Simulation summary

r²SCAN+rVV10 predicts that the (101) surface of K5Ti6Te12 in C2/m has a work function of 3.75 eV.
DFT-r2SCAN predicts that a (10-15)-oriented MoZrN<sub>2</sub> surface in P6<sub>3</sub>/mmc has a work function of 3.72 eV.
DFT-PBEsol predicts that a (100)-oriented Co<sub>9</sub>LaSi<sub>4</sub> surface in I4/mcm has a work function of 3.83 eV.
DFT-r2SCAN predicts that the (331) surface of ScPd2Ga in Fm-3m has a work function of 4.19 eV.
DFT-r2SCAN predicts that a (211)-oriented AgMgBa<sub>4</sub>Si<sub>2</sub> surface in I4/mcm has a work function of 1.96 eV.
DFT-r2SCAN gives the (211) surface of ScNi4S2 in P42/mnm (no spin) a work function of 4.38 eV.
DFT-r2SCAN predicts that a (10-10)-oriented hexagonal Fe<sub>2</sub>P surface has a work function of 4.65 eV.
DFT-r2SCAN predicts that a (01-15)-oriented Ni<sub>4</sub>ScP<sub>2</sub> surface in R-3m (spin-restricted) has a work function of 4.20 eV.
DFT-r2SCAN predicts that a (11-22)-oriented Pb<sub>3</sub>Zr<sub>6</sub>C<sub>2</sub>O surface in P6<sub>3</sub>/mcm has a work function of 3.29 eV.
DFT-r2SCAN predicts that a (0001)-oriented Ni<sub>2</sub>Co surface in P-3m1 has a work function of 4.77 eV.
r²SCAN+rVV10 gives a (11-20)-oriented SnGa<sub>2</sub>Te surface in R3m a work function of 4.37 eV.
DFT-r2SCAN predicts that a (100)-oriented L10 PtCr surface in P4/mmm has a work function of 4.36 eV.
DFT-r2SCAN gives a (310)-oriented G-phase Al<sub>12</sub>Mn surface a work function of 4.17 eV.
DFT-r2SCAN predicts that a (211)-oriented NiCoMg surface in Imma has a work function of 4.06 eV.
DFT-PBEsol predicts that a (107)-oriented Th<sub>4</sub>Cr<sub>3</sub>N<sub>8</sub> surface in I4/mmm has a work function of 3.73 eV.
DFT-PBEsol predicts that the (001) surface of FeCoB in Fmmm has a work function of 5.29 eV.
DFT-r2SCAN predicts that a (101)-oriented NiCoB surface in Pnma has a work function of 5.02 eV.
DFT-r2SCAN gives the (132) surface of V8WGe in I41/a a work function of 4.68 eV.
DFT-r2SCAN predicts that a (103)-oriented AlFeMn surface in P4/mmm has a work function of 4.42 eV.
DFT-r2SCAN gives a (10-11)-oriented Mn5Si3-type Cr<sub>5</sub>Si<sub>3</sub> surface a work function of 4.27 eV.
DFT-r2SCAN predicts that a (111)-oriented Co<sub>2</sub>TaHf surface in Fm-3m has a work function of 3.14 eV.
r²SCAN+rVV10 gives a (01-14)-oriented Zr<sub>2</sub>Y<sub>3</sub>N<sub>4</sub> surface in P-3m1 a work function of 2.36 eV.
r²SCAN+rVV10 predicts that the (101) surface of CaPm2TlN in P4/mmm has a work function of 2.40 eV.
r²SCAN+rVV10 gives a (11-26)-oriented LiGeTe<sub>2</sub> surface in R-3m a work function of 5.00 eV.